Compound  Space group  Method  Heat of formation [eV atom⁻¹]
YScMn₂Si₂ (yttrium scandium manganese silicide)  P4mm  r2SCAN  -0.64
Sc-Ga-Bi compound Sc₆GaBi₂  P6̄2m  r2SCAN  -0.63